{"compound": "Al3As2Sb", "space_group": "I-4m2", "system": "Imm2 order", "method": "r²SCAN", "energy relative to the I-4m2 order [meV/atom]": 0.000}
{"compound": "Ga3PSb2", "space_group": "C2221", "method": "B3LYP", "remark": "doubtful: it includes the strain energy of another functional's geometry", "energy relative to the I-4m2 order [meV/atom]": -21.96}
{"compound": "GeSc2Te4", "space_group": "Cmme", "method": "PBE0", "remark": "doubtful: it includes the strain energy of another functional's geometry", "energy relative to the I-4m2 order [meV/atom]": 12.07}
{"compound": "Ga3As2Sb", "space_group": "C222", "method": "PET-OMat-S (machine-learned potential)", "energy relative to the I-4m2 order [meV/atom]": -1.204}
{"compound": "HfSnS₄", "space_group": "I2₁2₁2₁", "method": "HSE", "remark": "doubtful: it includes the strain energy of another functional's geometry", "energy relative to the I-4m2 order [meV/atom]": -4.712}
{"compound": "TiMoN", "space_group": "I41md", "method": "r²SCAN", "remark": "doubtful: it includes the strain energy of another functional's geometry", "energy relative to the I-4m2 order [meV/atom]": -4.806}
{"compound": "InGa2As3", "space_group": "C2221", "method": "GFN1-xTB (tight binding)", "energy relative to the I-4m2 order [meV/atom]": -18.27}
{"compound": "In₃PAs₂", "space_group": "C222₁", "method": "BLYP", "remark": "doubtful: it includes the strain energy of another functional's geometry", "energy relative to the I-4m2 order [meV/atom]": -1.450}
{"compound": "FeNiB₂", "space_group": "P2/c", "method": "MS2", "remark": "doubtful: it includes the strain energy of another functional's geometry", "energy relative to the I-4m2 order [meV/atom]": 28.99}